With r²SCAN with semicore states, we obtain for an O atom (bonded to 3 In at 1.99 to 2.15 Å) in amorphous InGaZnO$_4$ quenched at 3 K/ps (defect-free, quenched sample 8) (remark: such values missed their lab check; a learned potential made the glass) a nuclear quadrupole coupling constant C_Q of ¹⁷O of 4.75 MHz.
With rev-vdW-DF2, we obtain for the band of the bend of OH bonded to Si (the higher in wavenumber of 2 such; one mode per cell) at the reacting site before the step O-H* + O-SiH3* → (O)2SiH2* + H2 (earlier: SiH3(NiPr2) binds at O-H and loses NiPr2 as HNiPr2) on amorphous SiO2 with 4.1 OH per nm² (1.5 nm² cell) (remark: not checked against measurements; one small patch, and a learned potential made the glass) an infrared band strength per cell for out-of-plane polarisation of 34 km/mol.